Calculated properties

Fe(NH3)2PO4 (P2_1/c, monoclinic) by r²SCAN+U → calculated energy gap 2.92 eV
CuBrCl (Cmc2_1, orthorhombic) by hybrid DFT (HSE06) → calculated energy gap 2.40 eV
CrPt12In3 (P4/mmm, tetragonal) by DFT (r2SCAN) → calculated energy gap 0.00 eV
Ag2Au (C2/m, monoclinic) by DFT (r2SCAN) → calculated energy gap 0.00 eV
BaCuO2Br (Cmcm, orthorhombic) by hybrid DFT (HSE06) → calculated energy gap 2.65 eV
SrMo6Se4S4 (P1, triclinic) by hybrid DFT (HSE06) → calculated energy gap 0.00 eV
Pd5Ga6 (Immm, orthorhombic) by DFT (r2SCAN) → calculated energy gap 0.00 eV
distrontium germanide (Fm-3m, cubic) by hybrid DFT (HSE06) → calculated energy gap 0.76 eV
Sc5Ga4 (C2/m, monoclinic) by DFT (r2SCAN) → calculated energy gap 0.00 eV
NiPdSi (P-62m, hexagonal) by hybrid DFT (HSE06) → calculated energy gap 0.00 eV
Ca2B8O15 (P-1) by hybrid DFT (HSE06) → calculated energy gap 3.37 eV
CaAgBiSe3 (P2_1/m, monoclinic) by hybrid DFT (HSE06) → calculated energy gap 1.69 eV
Mg3NpO6 (R-3, rhombohedral) by DFT (r2SCAN) → calculated energy gap 2.23 eV
Cs2CaGeCl6 (Fm-3m, cubic) by hybrid DFT (HSE06) → calculated energy gap 4.71 eV
Ac2(CN2)NI (Cmmm, orthorhombic) by hybrid DFT (HSE06) → calculated energy gap 2.37 eV
Ba2SrCrN4 (Pmmn) by hybrid DFT (HSE06) → calculated energy gap 1.96 eV
CsRb(SeH)2 (Pm) by hybrid DFT (HSE06) → calculated energy gap 3.63 eV
LiIO2F2 (Cmcm, orthorhombic) by hybrid DFT (HSE06) → calculated energy gap 5.76 eV
iron diboride (Pnma, orthorhombic) by hybrid DFT (HSE06) → calculated energy gap 1.18 eV
Cs4US5 (I4, tetragonal) by hybrid DFT (HSE06) → calculated energy gap 2.23 eV
MgNiSi (I4/mmm, tetragonal) by DFT (r2SCAN) → calculated energy gap 0.00 eV
C5H6N3Br (P-1, triclinic) by r²SCAN+rVV10 → calculated energy gap 2.87 eV
LiAgMoCl6 (P-31c) by hybrid DFT (HSE06) → calculated energy gap 1.16 eV
SrMg30NiO32 (P4/mmm) by r²SCAN+U → calculated energy gap 3.93 eV
Tl3Nd2SmSe6 (C2/m) by hybrid DFT (HSE06) (remark: 4f levels left out) → calculated energy gap 1.65 eV
CaLaCuFeO6 (Pc, monoclinic) by hybrid DFT (HSE06) → calculated energy gap 0.00 eV
bismuth orthovanadate (Cmcm, orthorhombic) by hybrid DFT (HSE06) → calculated energy gap 3.22 eV
Y5ZrZn6 (Cmmm, orthorhombic) by DFT (r2SCAN) → calculated energy gap 0.00 eV
K2MgSnS4 (I-4, tetragonal) by r²SCAN+rVV10 → calculated energy gap 3.00 eV
chalcopyrite zinc silicon arsenide by hybrid DFT (HSE06) → calculated energy gap 1.77 eV; vs experiment: band gap 1.7 eV (chalcopyrite, 298 K)
AgCuP2S6 (C2/c) by hybrid DFT (HSE06) → calculated energy gap 2.66 eV
Na3PdIn3O8 (R-3m, rhombohedral) by hybrid DFT (HSE06) → calculated energy gap 3.30 eV